{"formula": "TiLa3Sb5", "sg": "P63/mcm, #193", "xc": "r²SCAN+rVV10", "N_5d(E_F) of La in states/(eV·La atom)": 0.18, "N_4f(E_F) of La in states/(eV·La atom)": 0.068, "N_3d(E_F) of Ti in states/(eV·Ti atom)": 0.52, "N_5s(E_F) of Sb in states/(eV·Sb atom)": 0.007, "N_5p(E_F) of Sb in states/(eV·Sb atom)": 0.28}
{"formula": "Ir6WV", "sg": "P4/mmm, #123", "xc": "DFT (r2SCAN)", "N_3d(E_F) of V in states/(eV·V atom)": 1.24, "N_5d(E_F) of W in states/(eV·W atom)": 0.55, "N_5d(E_F) of Ir in states/(eV·Ir atom)": 0.33}